crystal  space group  method  remark  incompressibility [GPa]
Hf2 Pd1 Si2  C2/m  PBEsol  -  173
Al1 La1 Mg1 Pd2  P4/nmm  PBEsol  -  83
Al2 Au2 Cu3  C2/m  PET-OMAD-S (machine-learned potential)  -  136
Al1 C2 Sb1 Zr4  P-6m2  PBEsol  -  137
Mn1 Ni1 S4  Imma  PET-OMat-S (machine-learned potential)  not the ground state  42
CaPdAgZn  R3m  PBEsol  -  55
Ca1 In4 Mg1 Ni2  Amm2  PBEsol  -  72
Ta3V3CrGa  R3  PBEsol  -  202
C5 Mo4 Si1 W2  P3m1  PBEsol  -  343
Al1 N1 O1 Zn1  Pca2<sub>1</sub>  MACE-MPA-0 (machine-learned potential)  -  155
C1 Hf6 Sn1  R-3  PET-OMAD-S (machine-learned potential)  -  116
Cs1 K3 Mg2 Pb2  Pm  PBEsol  -  12
Mg3Sc2SiO8  Cm  MACE-MPA-0+D3(BJ) (machine-learned potential)  -  159
As2 Rh2 Y1  P4/nmm  PET-MAD-S 1.6 (machine-learned potential)  -  146
Ba1 O6 Rh1 Sb1  P312  SevenNet-l3i5 (machine-learned potential)  -  80
S2 Se4 Zr3  P3m1  MACE-MPA-0+D3(BJ) (machine-learned potential)  -  35
Cr3 Ru1 V4  Pmmm  r2SCAN  -  248
Y2CoZn  P4/mmm  MACE-MPA-0 (machine-learned potential)  -  72
Hf5 N7 Nb1 Ti1  R3m  PET-MAD-S 1.6 (machine-learned potential)  -  231
Fe1 Sn2 Y6  P-62m  PBEsol  -  59
Ca3 Ge6 Ni2 Pd1 Pt3  F222  MACE-MPA-0 (machine-learned potential)  -  87
K2Na2Ag2SbBi  Pm  PBEsol  -  21
Cu1 Ga1 Mn1 S2 Se1  P1  PET-OMat-S (machine-learned potential)  not the ground state  65
Au1 Sb1 Sn2  R3m  MACE-MPA-0 (machine-learned potential)  -  50
HfTiSnS6  R3  PET-OMat-S+D3(BJ) (machine-learned potential)  -  43
Ba2SrMg3O6  C2  PBEsol  -  87
Co1 Ga1 Ge1  Pnma  MACE-MPA-0 (machine-learned potential)  -  116
Co1 S4 V2  C2/m  PBEsol  -  132
Al3 Ga1 Pd2 Sc3  P-6  SevenNet-0 (machine-learned potential)  -  97
N4 Sc1 Zr4  I4/m  PET-MAD-S 1.6 (machine-learned potential)  -  191
Ga2Al2PSb2As  Pmm2  GAM  -  52
ScPdIn2  Cmcm  MACE-MPA-0 (machine-learned potential)  -  85